DFT results

orthorhombic Sn3HfO8 (Pmmm, #47), Ga substituting for Sn (site 2 of 3), sublattice concentration 1/6 by LDA (remark: doubtful) → net spin moment of the cell 0.323 μB, largest spin moment on one atom 0.031 μB
monoclinic sodium bisulfide (P21/m, #11), neutral H self-interstitial, supercell of 36 atoms by GGA-PBEsol → net spin moment of the cell 1 μB, largest spin moment on one atom 0.228 μB
rhombohedral rhodium(III) fluoride (R-3c, #167), neutral Rh vacancy, supercell of 32 atoms by r²SCAN → net spin moment of the cell 3 μB, largest spin moment on one atom 0.631 μB
rhombohedral YLuO2F2 (R3m, #160), S substituting for F (next to 3 F, 1 Lu, 3 O and 3 Y), sublattice concentration 1/8 by r²SCAN+D3(BJ) → net spin moment of the cell 1 μB, largest spin moment on one atom 0.381 μB
GaAlO3 (R32), Ge substituting for Ga, 12.5% Ge by GGA-PBEsol → net spin moment of the cell 0.925 μB, largest spin moment on one atom 0.309 μB
La2CrAlO6 (R-3), neutral Cr vacancy, 40-atom cell by GGA-PBE → net spin moment of the cell 6 μB, largest spin moment on one atom 1.667 μB
HfSnO4 (Cmmm), N substituting for O (next to 2 Hf and 1 Sn), under -0.8% of biaxial strain in the (010) plane ({110} on the underlying tetragonal axes), 12.5% N by GGA-PBE → net spin moment of the cell 1 μB, largest spin moment on one atom 0.700 μB
orthorhombic VTi3O8 (Cmmm, #65), Bi substituting for Ti (site 1 of 2), sublattice concentration 1/6 by LAK → net spin moment of the cell 1 μB, largest spin moment on one atom 0.995 μB
monoclinic scheelite bismuth orthovanadate, Si substituting for Bi, sublattice concentration 1/4 by GGA-PBEsol → net spin moment of the cell 0.997 μB, largest spin moment on one atom 0.646 μB
trigonal TiMg4SiO8 (P3m1, #156), F substituting for O (site 1 of 4), 12.5% F doping by GGA-PBE → net spin moment of the cell 0.987 μB, largest spin moment on one atom 0.746 μB
monoclinic ordered Ge0.5Si2.5N4 (Pm, #6), Ga substituting for Si (site 4 of 5), 10% Ga doping by r²SCAN (remark: doubtful: the moment doesn't fit the electron count, so bands are partly filled on this k-mesh) → net spin moment of the cell 0.732 μB, largest spin moment on one atom 0.191 μB
monoclinic Cd5Mg3Se2Te6 (Cm, #8), As substituting for Te (site 6 of 6), sublattice concentration 1/18 by GGA-PBE (remark: doubtful) → net spin moment of the cell 0.248 μB, largest spin moment on one atom 0.075 μB